First-principles data

| formula | case | theory | remark | fraction of the conduction band edge state on rhenium [%] | conduction band edge spin splitting (minority minus majority) [eV] |
|---|---|---|---|---|---|
| HfS2 (P-3m1) with Re replacing 11.1% of the Hf atoms, i.e. 1.7×10²¹ Re atoms per cm³ | bulk layered host at its undoped r2SCAN+rVV10 lattice constants, regularly spaced neutral dopants, without spin-orbit effects | TASK on r2SCAN+rVV10 geometries | not checked against measurements | 22 | -0.410 |